crystal & case & functional & remark & result \\
\hline
isolated slab with 6 metal-atom layers built from bulk ferroelectric Pca21 Hf$_{0.5}$Zr$_{0.5}$O$_2$ in the (100) orientation & polar axis c, Hf and Zr in alternate planes, 1×2 cell, bare, doped with 2 Y for Hf and 1 O vacancy per 51 Å² cell, dopants in the middle layers & PBEsol on r2SCAN+rVV10 geometries & not checked against measurements; the doped film is only metastable & solution energy (taking up bixbyite Y2O3 and giving off monoclinic HfO2) 0.515 eV per Y \\
isolated slab with 6 metal-atom layers built from bulk ferroelectric Pca21 HfO$_2$ in the (001) orientation & polar axis c, 1×2 cell, with 2 × (OH⁻ added on the positive face and H⁺ added on the negative face), doped with 1 Y for Hf and 1 interstitial H per 52 Å² cell, dopants in the outermost cation layer at the polarization's positive face & r2SCAN+rVV10 & not checked against measurements & solution energy (taking up bixbyite Y2O3 and H2O and giving off monoclinic HfO2) -1.386 eV per Y \\
a free-standing (-111) film of 6 cation layers cut from monoclinic (P21/c) ZrO2 & bare, doped with 2 Y for Zr and 1 O vacancy per 44 Å² cell, dopants in the second cation layer & one-shot HSE06 on r2SCAN+rVV10 orbitals and geometries & not checked against measurements & solution energy (taking up bixbyite Y2O3 and giving off monoclinic ZrO2) 0.438 eV per Y \\
freestanding corundum-type Al$_2$O$_3$ (α phase, R$\bar{3}$c) nanosheet with (0001) faces and a thickness of 7 cation layers & indexed on a 4.8 × 4.8 × 13.0 Å cell, 2×2 cell, bare, doped with 1 Y for Al per 78 Å² cell, dopants in the outermost cation layer & LDA on r2SCAN+rVV10 geometries & not checked against measurements & solution energy (taking up bixbyite Y2O3 and giving off corundum) 0.400 eV per Y; change on doping in the vacuum-level step (face near the dopants minus far face) -1.28 eV \\